DFT results

Formula	Symmetry	Functional	Result
Cs2BiBr5	Pnma	r2SCAN shifted to the HSE06 gap+SOC	real part of the refractive index for E ∥ a at 589 nm 2.14; n_b(589 nm) 2.23; c-axis refractive index at 589 nm 2.23
Cs2HfIBr5	I4mm	r2SCAN+rVV10 shifted to the HSE06 gap	ordinary index n_o at 589 nm (E ⊥ c) 1.97; c-axis refractive index at 589 nm 2.00
LiPbAuSe2	P2/c	r2SCAN+rVV10 shifted to the HSE06 gap	index of refraction at 589 nm for light polarized perpendicular to the ab-plane 3.28; real part of the refractive index for E ∥ a at 589 nm 3.53; n_b(589 nm) 3.65
TlAgCrCl6	C2	r2SCAN+U+rVV10 shifted to the HSE06 gap	c-axis refractive index at 589 nm 1.94; refractive index n at 589 nm for polarisation normal to (100) 2.36; n_b(589 nm) 2.71
C18H14Cl2CoN2	P2/c	r2SCAN+rVV10 shifted to the HSE06 gap	index of refraction at 589 nm along a principal axis tilted 11° from a 1.66; n_b(589 nm) 1.97; refractive index n for 589 nm light polarised at 16° to the c axis 2.01
AgBiCoF6	P-31c	r2SCAN+U shifted to the HSE06 gap	ordinary index n_o at 589 nm (E ⊥ c) 1.72; c-axis refractive index at 589 nm 1.65
CeI2F	P63/mmc	r2SCAN+rVV10 shifted to the HSE06 gap	ordinary index n_o at 589 nm (E ⊥ c) 1.98; c-axis refractive index at 589 nm 2.03
TlInNpCl6	P42nm	r2SCAN+rVV10 shifted to the HSE06 gap	ordinary index n_o at 589 nm (E ⊥ c) 2.05; c-axis refractive index at 589 nm 2.10